DFT results

Pb2UO5 (space group P2/c), (100) surface, against: water / band alignment (HSE06, as a correction to r2SCAN+rVV10) / HSE06 driving force for photocatalytic H₂ evolution at pH 7: 1.20 eV / band-edge overpotential for oxygen evolution χ(O₂) at pH 7 (HSE06): 0.63 eV / lower of the HER and OER driving forces at pH 7 for the most stable facet (HSE06): 0.63 eV